DFT results

ωB97M-V//ωB97X-D3(BJ) run on gas-phase dissociative electron attachment e⁻ + MoF5(SMe) → MoF4(SMe)⁻ + F (remark: not checked against measurements) finished: thermodynamic threshold energy at 0 K = 0.05 eV
HSE06-D3(BJ)//r2SCAN+rVV10 run on otherwise H-terminated Si(110), reaction Si2Cl6(g) → SiCl3* + SiCl3* (dissociative adsorption) at two bonded surface atoms (bare Si and bare Si), slab area 1.25 nm² per cell (remark: not checked against measurements) finished: energy of reaction from isolated reactants to product = -2.15 eV
r2SCAN ΔSCF run on amorphous InGaZnO4 of low density (5.53 g/cm³), Zn atom (neighbours O at 1.84, 1.90 and 2.02 Å; nearest metal Zn at 2.88 Å; 2.37 Å from the defect) at an O vacancy (charge +2; the missing O was bonded to 1 In, 1 Ga and 1 Zn; nearest metals Zn at 2.4 Å, In at 2.5 Å, Ga at 2.7 Å, Zn at 3.0 Å and In at 3.2 Å) (remark: not checked against measurements; a learned potential made the glass; without the cell's charged background, about 0.2 eV higher per unit of positive charge) finished: Zn 2p chemical shift in binding energy, referenced to the average of all Zn sites in the defect-free film = 1.13 eV
ωB97M-V//ωB97X-D3(BJ) run on gas-phase dissociation TaCl5(PMe3)⁺ → TaCl4(PMe3) + Cl⁺ (remark: not checked against measurements) finished: energy of dissociation at 0 K = 7.72 eV
rev-vdW-DF2 run on the reaction Ir(CH3CH(CH2)CH3)(CO)3* + H* → Ir(CO)3* + CH3CH(CH3)CH3* on Al/Ir-terminated IrAl(110) finished: d(Ir–C) at the transition state for the bond being cleaved = 2.36 Å, length of the forming C-H bond in the transition state = 1.64 Å, magnitude of the imaginary vibrational wavenumber at the saddle point, slab kept rigid = 883 cm^-1, q_ads(TS), net Bader charge = -1.10 e, ΔZPE‡ (forward) = 0.04 eV
harmonic transition-state theory on r2SCAN+rVV10//rev-vdW-DF2 run on conversion of surface-bound MoO2Cl2 and BH2 into surface-bound MoO2Cl and BH2Cl on Mo(110) (remark: the same calculation in rev-vdW-DF2 missed its lab check on barriers; no saddle was found on the path) finished: lg(k_f/s⁻¹) at 200 °C, site-normalised, unit coverages = -0.2, lg(k_f/s⁻¹) at 300 °C, site-normalised, unit coverages = 2.1, lg(k_f/s⁻¹) at 400 °C, site-normalised, unit coverages = 3.7, log10 k_b (s⁻¹ per site, unit coverages) at 300 °C = 8.4
transition-state theory on optB88-vdW//r2SCAN+rVV10 run on bare Co(0001), reaction [C5H7O2]* + MoO2Cl2 → Cl* + [C5H7O2]MoO2Cl* at a full inhibitor layer of acetylacetone (enol) (bound by Hacac → C5H7O2* + ½ H2; 2.7 per nm²), 1.47 nm² cell, gas at 10 Pa (remark: not checked against measurements; a structure isn't fully relaxed; from a constrained structure, not a true saddle; the adsorbed precursor is ionized, so this holds only at about one per cell; the product can fall back, so it assumes a further step that takes 1 s; with estimated vibrations) finished: log₁₀ of the net reaction rate per surface site (s⁻¹) at 250 °C, side reactions ignored = -10.4, log₁₀ of the net reaction rate per surface site (s⁻¹) at 400 °C, side reactions ignored = -11.0, log₁₀ of the net reaction rate per surface site (s⁻¹) at 550 °C, side reactions ignored = -11.4
PBEsol ΔSCF on r2SCAN+rVV10 geometries run on α-cristobalite SiO2(101) surface with 2.4 OSi(CH3)3 and 2.4 OH groups per nm², C atom (in C5H8O2; bonded to 3 H and C; one of 2 alike) of reacted acetylacetone (enol) (turned into C6H11O2 (with CH3 from the slab, on Si)), at a coverage of 0.61/nm² (remark: not checked against measurements; one of several forms of this termination; other products may be lower) finished: C 1s core-level shift (CLS) referenced to the C atom bonded to 3 H and one C, 1.50 Å from the adjacent heavy atom, in an isolated acetylacetone molecule = -1.56 eV
optB88-vdW//rev-vdW-DF2 run on Al–Cl bond scission of AlCl* to Al* + Cl* over W(110) (remark: the same calculation in rev-vdW-DF2 missed its lab check; DFT didn't follow the whole path) finished: forward barrier E_a,fwd, referenced to the adsorbed reactant = 0.47 eV, E_TS − E(gas-phase reactant) = -2.28 eV
vdW-DF2 run on EtSH adsorbed on Ru(0001), with a quarter layer of O in hcp hollows (2×2), associative (non-dissociative) adsorption at 0.99 nm⁻² (remark: not checked against measurements) finished: E_ad (negative values indicate attraction to the surface) = -1.12 eV
TASK on r2SCAN geometries run on P-doped SiGe (F-43m, 3.7×10²⁰ cm⁻³, 1.56% of Si sites substituted), chemically ordered alloy, periodic neutral impurities, r2SCAN lattice of the undoped host, spin-orbit coupling neglected (remark: not checked against measurements) finished: rms electron–defect scattering matrix element of the dopant multiplied by supercell volume Ω, for q = 0.57 Å⁻¹ at 0.04 eV from the conduction band edge = 20 eV Å³
ωB97M(2) with measured sublimation enthalpies and rev-vdW-DF2's formation energy of the solid run on reaction Ti(CH3)2Cp2(g) + 2 SiCl4(g) + 8 H2(g) → TiSi2(s) + 6 C2H4(g) + 8 HCl(g) (remark: the same calculation in ωB97M-V missed its lab check) finished: heat of reaction at 298 K (ΔH) = 6.95 eV
r2SCAN+rVV10 run on polar orthorhombic (Pca21) ZrO2 with Y on 6.25% of the cation sites, Sc on 6.25% of the cation sites and compensating vacancies on 3.12% of the O sites, stress-free, one quasi-random Zr28Y2Sc2O62 cell, lowest unconstrained path found for polarization reversal in 32 formula units (remark: a more distorted form of the stress-free polar phase is lower) finished: average volume per cation in the transition-state structure = 34.16 Å^3, calculated bandgap (at the transition state) = 4.2 eV
r2SCAN on r2SCAN+rVV10 geometries run on adsorbate-free Rh (111) facet, surface Rh atom (bonded to 9 Rh, and to Si of the adsorbate; 0.1 Å above the adsorbate-free surface's top heavy atom) beside reacted SiCl4 (split into Cl3Si (on Rh) and Cl (on Rh)), at a coverage of 1.01/nm² (remark: other products may be lower) finished: ground-state Bader charge of Rh = -0.52 e, net Bader charge of the core-ionized rhodium atom, core-hole charge included = -0.56 e
RPBE//rev-vdW-DF2 run on reaction C2* → 2 C* on Si-terminated IrSi(011) (axes b < a < c) (remark: not checked against measurements) finished: ΔE of reaction with adsorbates at infinite separation = 1.38 eV
a collision-limit estimate on PBE0-D3(BJ) with Lindemann falloff run on the gas-phase reaction ZnF2 → ZnF + F (remark: not checked against measurements) finished: log k upper limit (base 10, k in s⁻¹) at 300 °C and 100 Pa N2 = -32.4